At the PET-MAD-S 1.6 (machine-learned potential) level, orthorhombic ordered Cd0.5Zn0.5S in No. 26 shows a bulk modulus of 67 GPa.
At the SevenNet-l3i5+D3(BJ) (machine-learned potential) level, rhombohedral ordered Cd0.4Zn0.6S in No. 160 shows a volume of 22 Å³/atom.